We ran PET-OMat-S (machine-learned potential) on CrMoP2 in No. 164 and found that its E_rel (reference: P-6m2 ordering, 12% unlike pairs) is -6.227 meV/atom.